With r²SCAN, we obtain for hexagonal MoP(112̄0) surface [P6̄m2, hexagonal] (WC-type structure, 16.2 Å slab, cut between atomic planes 1.62 Å apart, with Mo and P outermost on both sides, reconstructed in a cell of 3.18 × 11.21 Å, on one of the slab's two faces, for the P atom 0.44 Å below the outermost atom) (remark: r2SCAN probably overstates the clean faces' magnetism; may depend on the slab's thickness) a q_Bader of -0.68 e, a minimum P–Mo separation (smallest of its 2 different values) of 2.428 Å and a shortest P-Mo interatomic distance, higher of 2 distinct values of 2.429 Å.
With r²SCAN, we obtain for hexagonal AuSn(101̄0) surface [P6₃/mmc, hexagonal] (NiAs-type structure, 18.9 Å slab, cut between atomic planes 1.26 Å apart, with Sn outermost on both sides, reconstructed in a cell of 4.36 × 11.21 Å, for the Au atom 1.14 Å below the outermost atom) a q_Bader of -0.68 e and a minimum Au-Sn distance of 2.786 Å.